{"compound": "tetragonal ZnPd4La2P3", "space_group": "P-4m2", "method": "r2SCAN", "mean interband ε″ (800–2500 nm)": 27}